Calculated properties

With HSE06, we obtain for GaAl4As5 (space group Cmc21) a calculated energy gap of 2.2 eV.

With DD-r2SCANH with spin-orbit coupling, we obtain for rock-salt BaO (space group Fm3̄m) a calculated energy gap of 4.3 eV. Measurements on BaO (Fm-3m) find a band gap of 4.0 eV (rocksalt).

Calculations on HgBeSe₂ (space group I4̄2d) with r2SCAN yield a calculated energy gap of 1.4 eV.

Calculations on BaGe₂O₅ (space group Cmce) with HSE06 yield a calculated energy gap of 3.9 eV.

Calculations on Sr₂SiB₂O₇ (space group P4̄2₁m) with G0W0 with spin-orbit coupling yield a calculated energy gap of 8.2 eV.

With r2SCAN+rVV10, we obtain for PbPtSe₃ (space group R3̄) a calculated energy gap of 0.3 eV.

Calculations on NaAg₃Ti₂Se₆ (space group Cm) with HSE06 yield a calculated energy gap of 1.1 eV.

With G0W0 with spin-orbit coupling, we obtain for Hf3SnO8 (space group Immm) a calculated energy gap of 5.0 eV.

With HSE06 with spin-orbit coupling, we obtain for Pb2CdS3 (space group P-3m1) a calculated energy gap of 1.0 eV.

Calculations on GaAlGeSiAs₂ (space group P3m1) with an optimally tuned hybrid with spin-orbit coupling yield a calculated energy gap of 1.6 eV.

Calculations on SnGe2N4 (space group R-3m) with HSE06+D3 yield a calculated energy gap of 3.1 eV.

Calculations on Sr2(NO3)(OH)3 (space group P-62m) with HSE06 yield a calculated energy gap of 4.8 eV.